DFT results

hybrid DFT (HSE06) run on low quartz (silica), N(O)-H(i), charge +1, spin 1/2, about C1 symmetry, nucleus: N with 1 H at 1.03 Å and 2 Si at 1.80 to 1.81 Å, part of the defect and with the most spin finished: ¹⁴N Fermi contact hyperfine constant = 32.7 MHz, ¹⁴N anisotropic hyperfine constant b (A∥ = a + 2b) = 42.4 MHz, quadrupolar coupling constant C_Q for nitrogen-14 = 4.07 MHz, EFG asymmetry parameter η = 0.44, net spin within the atom's Voronoi cell = 0.825 electrons, s-orbital spin population in the atom's PAW sphere = 0.023 electrons
hybrid DFT (HSE06) run on wurtzite gallium nitride (space group P63mc), Ge(N), charge +2, spin 3/2, about C3v symmetry, nucleus: N with 4 Ga at 1.90 to 1.97 Å, 3.25 Å from the atom with the most spin, mean of 6 alike finished: ¹⁴N Fermi contact hyperfine constant = 3.37 MHz, ¹⁴N anisotropic hyperfine constant b (A∥ = a + 2b) = 1.52 MHz, quadrupolar coupling constant C_Q for nitrogen-14 = 0.45 MHz, EFG asymmetry parameter η = 0.56, net spin within the atom's Voronoi cell = 0.082 electrons, s-orbital spin population in the atom's PAW sphere = 0.004 electrons
DD-PBE0 on HSE06 geometries run on 4H-SiC (space group P63mc), P on Si's site next to interstitial N, 4H polytype, charge +1, spin 1/2, on the quasi-cubic site of Si, about C1 symmetry, nucleus: N with 1 C at 1.36 Å and 2 Si at 1.70 to 1.72 Å, part of the defect, 1.36 Å from the atom with the most spin finished: ¹⁴N Fermi contact hyperfine constant = -2.34 MHz, ¹⁴N anisotropic hyperfine constant b (A∥ = a + 2b) = 4.87 MHz, quadrupolar coupling constant C_Q for nitrogen-14 = -3.50 MHz, net spin within the atom's Voronoi cell = 0.077 electrons
PBEsol on HSE06 geometries run on wurtzite AlN (space group P63mc), N on Al's site, charge +1, spin 1/2, about Cs symmetry, nucleus: N with 3 Al at 1.81 to 1.82 Å, 2.53 Å from the atom with the most spin finished: ¹⁴N Fermi contact hyperfine constant = 12.3 MHz, ¹⁴N anisotropic hyperfine constant b (A∥ = a + 2b) = 5.67 MHz, quadrupolar coupling constant C_Q for nitrogen-14 = -0.37 MHz, net spin within the atom's Voronoi cell = 0.123 electrons
DD-PBE0 on HSE06 geometries run on beta-silicon nitride, Al(Si)-O(i), charge +1, spin 1, about C1 symmetry, nucleus: N with 3 Si at 1.74 to 1.76 Å, 2.8 Å from the atom with the most spin finished: ¹⁴N Fermi contact hyperfine constant = 4.50 MHz, ¹⁴N anisotropic hyperfine constant b (A∥ = a + 2b) = 3.96 MHz, quadrupolar coupling constant C_Q for nitrogen-14 = -1.00 MHz, net spin within the atom's Voronoi cell = 0.141 electrons
r2SCAN on HSE06 geometries run on boron nitride (space group F-43m), v(B)-v(N), charge -1, spin 1/2, about Cs symmetry, nucleus: N with 4 B at 1.56 to 1.59 Å, 2.45 Å from the atom with the most spin, mean of 2 alike (remark: in a test radical the isotropic part was over 25% off the all-electron value) finished: ¹⁴N Fermi contact hyperfine constant = 7.88 MHz, ¹⁴N anisotropic hyperfine constant b (A∥ = a + 2b) = 2.45 MHz
r2SCAN on HSE06 geometries run on sinoite (disilicon dinitride oxide), v(O)-v(O), charge -1, spin 1/2, about Cs symmetry, nucleus: N with 3 Si at 1.72 to 1.83 Å, 1.83 Å from the atom with the most spin, mean of 2 alike (remark: in a test radical the isotropic part was over 25% off the all-electron value) finished: ¹⁴N Fermi contact hyperfine constant = 17.1 MHz, ¹⁴N anisotropic hyperfine constant b (A∥ = a + 2b) = 0.89 MHz
DD-PBE0 on HSE06 geometries run on alpha-Al2O3 (space group R-3c), N on O's site next to interstitial H, charge +1, spin 1/2, about C1 symmetry, nucleus: N with 1 H at 1.03 Å and 4 Al at 1.93 to 2.22 Å, part of the defect and with the most spin finished: ¹⁴N Fermi contact hyperfine constant = 18.7 MHz, ¹⁴N anisotropic hyperfine constant b (A∥ = a + 2b) = 36.7 MHz, quadrupolar coupling constant C_Q for nitrogen-14 = 5.12 MHz, net spin within the atom's Voronoi cell = 0.687 electrons
DD-PBE0 on HSE06 geometries run on diamond cubic silicon, Au(Si)-N(Si), charge -1, spin 1/2, about Cs symmetry, nucleus: N with 3 Si at 1.84 Å, part of the defect, 3.07 Å from the atom with the most spin finished: ¹⁴N Fermi contact hyperfine constant = 0.30 MHz, ¹⁴N anisotropic hyperfine constant b (A∥ = a + 2b) = 0.32 MHz, quadrupolar coupling constant C_Q for nitrogen-14 = -3.09 MHz, net spin within the atom's Voronoi cell = 0.007 electrons